First-principles data

Within PW91, Li2In3Sn2Pb (Pmmm) (+1.5% biaxial strain in the (001) plane) is found to have an average volume per atom of 25.7 A^3/atom. Ga4PAs3 (Pmm2) was studied in DFT-r2SCAN, where its average volume per atom equals 22.1 A^3/atom. MnCdTe2 (R3m) (spins alternating (0001) planes) was studied in DFT-PBEsol, where its average volume per atom equals 32.2 A^3/atom. Ti2AgAl5 (P2) was studied in EAM (force field), where its average volume per atom equals 17.3 A^3/atom.